[HSE06 on r2SCAN geometries] InGaZnO4 quenched into the amorphous state at 270 K ps⁻¹, O atom (bonded to 2 In and 1 Zn at 1.94 to 2.06 Å), melt-quench model no. 2, without defects (remark: such values missed their lab check; a learned potential made the glass): ¹⁷O C_Q = 5.61 MHz